DFT results

According to rev-vdW-DF2, AlH(CH₃)₂ adsorbed on (110)-oriented, Al/Ir-terminated IrAl after prior adsorption of 7.8 CH₃ per nm² (slab cell with a surface area of 1.02 nm²) (remark: an adsorbed state may be short-lived) has an Al–C bond distance in the adsorbate of 1.97 angstrom and an Al–H bond distance in the adsorbate of 1.61 angstrom.